Simulation summary

HLE17 predicts that PtSiS (Pca21, No. 29) has a calculated smallest direct gap of 1.390 eV.

DFT (LDA) gives KInSe (Cmcm, No. 63) (remark: doubtful: it includes the strain energy of another functional's geometry) a formation energy of -0.8 eV/atom.